| Crystal | Case | Functional | Remark | Result |
|---|---|---|---|---|
| gas-phase dissociative ionization e⁻ + GeH2(tBu) → GeH(tBu) + H⁺ + 2 e⁻ | - | r2SCAN-D4//ωB97X-D3(BJ) | not checked against measurements | thermodynamic threshold energy at 0 K 16.18 eV |
| dissociation of [In(C₄H₅O₆)(H₂O)₅]²⁺ into [In(C₄H₄O₆)(H₂O)₄]⁺, H₂O and H⁺ in water | ligand, in any protonation state: L-tartrate | r2SCAN-D4/SMD//B3LYP-D4 with 12 explicit outer waters | the same calculation in ωB97M-V/SMD missed its lab check; the method's mean absolute error on like measurements is 2.6 log units | acidity constant pK_a at 25 °C 0.6 |
| Ta(N(CH3)2)3(NH) adsorbed on N-terminated ε-TaN(10-11) | - | rev-vdW-DF2 | - | net Bader charge of the adsorbate -0.49 e; work-function difference between the surface with and without the adsorbate, one adsorbate per 1.96 nm² -0.62 eV; highest harmonic wavenumber of the adsorbate 3346 1/cm |
| clean TiN(100) | reaction MoOCl4 → MoOCl3* + Cl* at a full inhibitor layer of butylphosphonic acid (bound by BuPO3H2 → PC4H10O3* + ½ H2; 5.6 per nm²), 1.78 nm² surface unit cell, gas-phase pressure of 10 Pa | transition-state theory on rev-vdW-DF2//r2SCAN+rVV10 | not checked against measurements; a surface atom is drawn up, over an unknown barrier; each molecule is taken to wait as the bound ion; from a constrained structure, not a true saddle; its electronic state is in doubt; the adsorbed precursor is ionized, so this holds only at about one per cell; with estimated vibrations | activation energy for reaction out of the adsorbed state from the Arrhenius equation at 400 °C 6.35 eV; base-10 logarithm of the unimolecular rate constant from the adsorbed state in s⁻¹ at 400 °C -36.7 |